formula	symmetry	system	theory	remark	result
Sn4SSeTe2	Pm, no. 6	-	rev-vdW-DF2	-	hole effective mass (harmonic mean over directions) 0.175 m_0
ordered Mg2Si0.5Ge0.5	P4/nmm, no. 129	m/n superlattice, m = 2, n = 2	DFT (r2SCAN)	-	hole effective mass (harmonic mean over directions) 0.231 m_0
Mg2Zn2S2SeTe	Pm, no. 6	m/n superlattice, m = 1, n = 1	DFT-PBE	-	hole effective mass (harmonic mean over directions) 0.468 m_0
Na2Ag2TeSe	P4/nmm, no. 129	m/n superlattice, m = 2, n = 2	MS2	-	hole effective mass (harmonic mean over directions) 0.207 m_0
cubic caesium germanium bromide	Pm-3m, no. 221	-	DFT-PBEsol	-	hole effective mass (harmonic mean over directions) 0.032 m_0
InAlGaN3	Pmm2, no. 25	m/n superlattice, m = 1, n = 1	DFT-PBEsol	-	hole effective mass (harmonic mean over directions) 0.459 m_0
omeiite (OsAs2)	Pnnm, no. 58	-	DFT-PBEsol	-	hole effective mass (harmonic mean over directions) 1.175 m_0; highest zone-center phonon frequency of the computed cell 323.8 1/cm
RbLiSe	P4/nmm, no. 129	-	DFT (r2SCAN)	-	hole effective mass (harmonic mean over directions) 0.986 m_0
ordered SnTe0.5S1.5	C2, no. 5	-	DFT (LDA)	doubtful	hole effective mass (harmonic mean over directions) 1.001 m_0
KNbO3	P4mm	-	BLYP	doubtful	hole effective mass (harmonic mean over directions) 1.605 m_0
Sc2TaNbO8	Cmmm, no. 65	m/n superlattice, m = 1, n = 1	mBJ	-	hole effective mass (harmonic mean over directions) 2.598 m_0
Pb2HfZrO6	P4mm, no. 99	m/n superlattice, m = 2, n = 2	DFT-PBEsol	-	hole effective mass (harmonic mean over directions) 0.580 m_0
matlockite-type BaFBr	P4/nmm, no. 129	-	PBE+SOC	doubtful	hole effective mass (harmonic mean over directions) 1.152 m_0
CdHgZn2Se2Te2	Pmm2, no. 25	m/n superlattice, m = 1, n = 1	RPBE	-	hole effective mass (harmonic mean over directions) 0.108 m_0
HfTiSi2C4	P3m1	1 + 1 superlattice	MS2	-	hole effective mass (harmonic mean over directions) 2.038 m_0
MoWS2Se2	P-6m2, no. 187	m/n superlattice, m = 1, n = 1	DFT (r2SCAN)	-	hole effective mass (harmonic mean over directions) 0.719 m_0
Ag2TaNbO6	R32, no. 155	m/n superlattice, m = 2, n = 2	DFT-PBEsol	-	hole effective mass (harmonic mean over directions) 1.641 m_0
rock-salt CaTe	Fm-3m	-	PBE+rVV10L	-	hole effective mass (harmonic mean over directions) 0.317 m_0
HfSnCl8	P-1, no. 2	m/n superlattice, m = 2, n = 2	r²SCAN+D3(BJ)	doubtful	hole effective mass (harmonic mean over directions) 2.019 m_0
ZrSnS3Te	P1, no. 1	m/n superlattice, m = 1, n = 1	DFT-PBE	doubtful	hole effective mass (harmonic mean over directions) 1.447 m_0
MgZnCd2Te4	P-4m2, no. 115	m/n superlattice, m = 1, n = 1	DFT-PBEsol	-	hole effective mass (harmonic mean over directions) 0.213 m_0; Hill-averaged shear modulus GH 15.20 GPa; isotropic Young's modulus in the Voigt–Reuss–Hill (VRH) scheme 40.69 GPa; C11 66.91 GPa; C12 23.50 GPa; C13 35.74 GPa
BaSrZr2O6	Pmma, no. 51	m/n superlattice, m = 2, n = 2	DFT (LDA)	doubtful	hole effective mass (harmonic mean over directions) 1.237 m_0
HCaOCl	P63mc	-	DFT (r2SCAN)	doubtful	hole effective mass (harmonic mean over directions) 1.469 m_0
SnPbS2	Pmn2_1, no. 31	m/n superlattice, m = 2, n = 2	DFT (LDA)	-	hole effective mass (harmonic mean over directions) 0.331 m_0
BaSrTi2O6 (BST50)	P4/mmm, no. 123	m/n superlattice, m = 1, n = 1	DFT-PBE	doubtful	hole effective mass (harmonic mean over directions) 1.197 m_0
SrSeO3 (strontium selenite)	P2_1/m, no. 11	-	DFT-PBEsol	-	hole effective mass (harmonic mean over directions) 1.857 m_0
RbCuS2	Cmcm, no. 63	-	DFT (r2SCAN)	doubtful	hole effective mass (harmonic mean over directions) 1.491 m_0
W4S4Se3Te	Pm, no. 6	-	rev-vdW-DF2	-	hole effective mass (harmonic mean over directions) 0.868 m_0
La2AlGaO6	P4/mmm	1 + 1 superlattice	PBEsol+D3	doubtful	hole effective mass (harmonic mean over directions) 0.917 m_0
Sr2SeS	P4/mmm	3 + 3 superlattice	DFT-PBE	-	hole effective mass (harmonic mean over directions) 0.500 m_0
cubic lanthanum scandate	-	-	DFT-PBE	-	hole effective mass (harmonic mean over directions) 0.739 m_0
ordered Hf0.5Ti0.5O2	P-4m2, no. 115	-	GLLB-SC	doubtful	hole effective mass (harmonic mean over directions) 1.861 m_0